First-principles data

DFT (PBEsol) gives KNaTl₂I₄ [#10] (-1.5% uniaxial strain along [100]) an average volume per atom of 39 Å^3/atom.